r²SCAN run on Mn₃GaC (R-3m), Si on the Ga site, 1 of 7 replaced finished: DOS within ~0.4 eV of EF = 0.517 states/eV per atom, DOS spin polarization near EF = -32.23 %, net spin magnetic moment per cell = 67 μ_B, largest atomic spin magnetic moment = 3.115 μ_B
HISS run on Nb₅Mn₄Ru (P4/mmm), (1 1 0) surface plane, 6.5 Å thin film finished: theoretical band-gap energy = 0.00 eV
r²SCAN run on Hf₂MoFe₃ (R-3m), neutral Fe on the Hf site, 24 atoms per supercell (remark: not the ground state) finished: DOS within ~0.4 eV of EF = 0.701 states/eV per atom, DOS spin polarization near EF = 17.74 %, net spin magnetic moment per cell = 25.99 μ_B, largest atomic spin magnetic moment = 3.172 μ_B
rVV10 run on Ga₃Al₂P₃Sb₂ (R3m), Ge on the Al site (next to 4 P), 25% Ge doping finished: DOS within ~0.4 eV of EF = 0.111 states/eV per atom
r²SCAN run on Sr₂PdCuAs₂ (P-6m2), neutral Pd on the Cu site, 24-atom supercell, elemental reference states (remark: doubtful) finished: energy of formation = -0.34 eV
LDA run on MnAuCuAl (F-43m) (remark: doubtful: it includes the strain energy of another functional's geometry) finished: formation energy per atom = -0.09 eV/atom
PBEsol run on RaMg2S3 (Immm), As substituting for S (6-fold site), 1 in 27 finished: net spin magnetic moment per cell = 1 μ_B, largest atomic spin magnetic moment = 0.399 μ_B
PET-OMAD-S (machine-learned potential) run on Sc₅Sn₂Sb (I4/mcm), neutral vacant Sc site (11-fold site), 32-atom supercell, elemental reference states finished: energy of formation = 1.81 eV
PBEsol+DMFT run on YMn2Ga2C (P4/mmm) finished: largest persistent d-electron local moment in the paramagnet = 1.366 μ_B, largest instantaneous d-electron local moment = 2.361 μ_B
PBEsol run on YNbSi (I4/mmm), (001) surface, 15.5 Å film finished: vacuum work function = 2.69 eV
LDA run on GeBiSbSe₄ (Pm) (remark: doubtful: it includes the strain energy of another functional's geometry) finished: GeBi₂Se₄–GeSb₂Se₄ mixing energy (R3m endmembers as reference) = 0.697 meV per atom
PBEsol run on Ge₃SSeTe (P1), neutral vacant Te site (site 2 of 2), 36-atom supercell, elemental reference states finished: energy of formation = 1.83 eV
vdW-DF-C09 run on ScZn2BiO6 (R3), neutral O vacancy (site 2 of 2), 40-atom cell, from the pure elements (remark: doubtful: it includes the strain energy of another functional's geometry) finished: energy of formation = 2.65 eV
r2SCAN+SOC run on BeZnTe₂ (I-42d) finished: formation energy per atom = -0.50 eV/atom
PBEsol run on Ru₃CoAl₄ (I4/mmm), (1 0 0) surface plane, 6.2 Å thin film finished: net magnetization = 0.11 μB per atom
r2SCAN+D3(BJ) run on CaZn11 (I41/amd) finished: DOS within ~0.4 eV of EF = 0.182 states/eV per atom
MACE-MPA-0 (machine-learned potential) run on B2 RuSi, Hf on the Ru site, 1 of 16 replaced finished: substitution energy = 1.50 eV
PET-OMat-S (machine-learned potential) run on SrCa₂Mg₂Ga₂ (R-3m), (11-20) surface plane, 7.3 Å thin film finished: surface formation energy = 0.61 J m⁻²
PBEsol run on D022 TaAl₃, Be on the Al site (site 1 of 2), 16.7% Be doping finished: DOS within ~0.4 eV of EF = 0.278 states/eV per atom
LDA run on Ti₂MoBi (P4/mmm), neutral Mo on the Ti site, 32 atoms per supercell finished: DOS within ~0.4 eV of EF = 0.815 states/eV per atom
r²SCAN run on BaSr (I41/amd), (001) surface, 9.6 Å film finished: theoretical band-gap energy = 0.00 eV
HSE06 run on AuSn₅Sb₄ (I4/mmm), (1 0 0) surface plane, 6.4 Å thin film (remark: doubtful) finished: DOS within ~0.2 eV of EF = 0.342 states/eV per atom
HSE06 run on GdZnPO (R-3m), (11-20) surface plane, 5.8 Å thin film finished: ionization potential (IP) = 4.49 eV
PET-OMAD-S (machine-learned potential) run on NbMo₃As₆ (Cm) finished: polycrystalline transverse sound velocity = 3.020 km/s, elastic-constant Debye temperature TD = 386.0 K